First-principles data

When CaCdI₄ (space group C2/m, monoclinic) is calculated with DFT-HSE06, the computed band gap is 3.32 eV. When Na₂TiGeO₅ (space group P4/nmm, tetragonal) is calculated with DFT-r2SCAN, the quadrupole coupling size (Ti) is 7.97 MHz, the highest NQR line (Ti) is 1.71 MHz, the field gradient Vzz (Ge) is 2.17 ×10²¹ V/m², the field gradient's asymmetry (Ge) is 0.00, the quadrupole coupling size (Ge) is 10.3 MHz and the highest NQR line (Ge) is 1.72 MHz.